{"formula": "CaRbCsH4", "sg": "I4mm", "case": "+3% shear, axes [100] and [001]", "xc": "DFT (PBEsol)", "static dielectric constant κ": 9.5}
{"formula": "NbTlNa2O4", "sg": "I-42m", "xc": "GAM", "static dielectric constant κ": 25.6}
{"formula": "Zn7CdSe2Te6", "sg": "Pmm2", "case": "ε_biax = +1.6% in the (010) plane", "xc": "DFT (PBEsol)", "remark": "doubtful", "static dielectric constant κ": 12.0}
{"formula": "Ba2OBrI", "sg": "C2/m", "case": "on the lattice of Sr2OBrI", "xc": "DFT (PBEsol)", "static dielectric constant κ": 7.1}
{"formula": "Hf3Ge3N8", "sg": "R-3m", "xc": "r²SCAN+D3(BJ)", "static dielectric constant κ": 23.4}
{"formula": "AgCuSc2Se4", "sg": "Cm", "xc": "DFT (r2SCAN)", "remark": "doubtful", "static dielectric constant κ": 18.7}
{"formula": "SrGa2O4", "sg": "P21", "experiment": "SrGa2O4 (P21/c): static permittivity = 9.2 (ceramic, microwave frequency, sintered at 1275 C)", "xc": "DFT (PBEsol)", "static dielectric constant κ": 10.1}
{"formula": "K2CsP", "sg": "Fm-3m", "xc": "PBEsol+D3(BJ)-ATM", "static dielectric constant κ": 19.0}
{"formula": "LuLa3O6", "sg": "P3m1", "case": "uniaxial [0001] strain of +1.2%", "xc": "DFT (PBEsol)", "static dielectric constant κ": 25.0}
{"formula": "HfZrGe2O8", "sg": "I-4m2", "xc": "DFT (r2SCAN)", "static dielectric constant κ": 14.1}
{"formula": "tetragonal HfSrO3", "sg": "I4/mcm", "case": "ε_biax = +1% in the (001) plane", "experiment": "unstrained HfSrO3 (Pnma): static permittivity = 31 (ceramic, at 1 MHz)", "xc": "DFT (r2SCAN)", "static dielectric constant κ": 44.2}
{"formula": "Al4SiGe3P4", "sg": "Cm", "case": "+2% biaxial strain in the (001) plane", "xc": "DFT (r2SCAN)", "remark": "doubtful", "static dielectric constant κ": 11.4}
{"formula": "LaCaNaBr6", "sg": "P3", "case": "ε_biax = -1.5% in the (11-20) plane", "xc": "DFT (PBEsol)", "static dielectric constant κ": 11.4}
{"formula": "MgS2", "sg": "Pa-3", "xc": "DFT (PBEsol)", "static dielectric constant κ": 9.3}
{"formula": "CsHF", "sg": "C2/m", "case": "at 3 GPa", "xc": "DFT (r2SCAN)", "static dielectric constant κ": 5.3}
{"formula": "IrCsTe2", "sg": "R-3m", "case": "uniaxial [0001] strain of +2.25%", "xc": "r²SCAN+D3(BJ)-ATM", "remark": "doubtful", "static dielectric constant κ": 13.3}